DFT results

1. bare RuAl(110), C atom (bonded to F, and to 2 Ru of the surface) of intact adsorbed CF, coverage 1.00 per nm²: RPBE ΔSCF on r2SCAN+rVV10 geometries (remark: not checked against measurements; at best metastable, as a reacted form is lower) C 1s chemical shift from carbon bonded to 4 H in the free CH4 molecule, vacuum-referenced by adding the adsorbate-free surface's work function -0.78 eV
2. clean W(110) surface, C atom (bonded to H and 2 N, and to 2 W of the surface) of intact adsorbed 1,2,4-triazole, coverage 0.88 × 10¹⁴ cm⁻²: PBEsol ΔSCF on r2SCAN+rVV10 geometries (remark: not checked against measurements) core-level C 1s binding-energy shift (relative to C bonded to H and 2 N in gaseous triazole, 1.32 and 1.34 Å from its heavy neighbours, after adding the adsorbate-free surface's work function) -1.75 eV
3. Si(100)-(2×1), with one H on each dimer atom, C atom (in CH3O; bonded to 3 H and O) of reacted HCHO (turned into CH3O (with H from the slab, on Si)), coverage 0.85 per nm²: PBEsol ΔSCF on r2SCAN+rVV10 geometries (remark: not checked against measurements; other products may be lower) C 1s binding energy shift relative to C bonded to 2 H and O in gas-phase HCHO -3.80 eV
4. hydroxylated monoclinic HfO2(-111) surface (2.3 terminal OH/nm², 2.3 bridging OH/nm²), C atom (bonded to 3 H and Si; one of 2 alike) of intact adsorbed SiMe2(NMe2)2, coverage 0.76 × 10¹⁴ cm⁻²: HSE06 ΔSCF on r2SCAN+rVV10 geometries (remark: not checked against measurements) C 1s core-level binding energy minus that of C bonded to 3 H and one Si in SiMe2(NMe2)2(g) -0.13 eV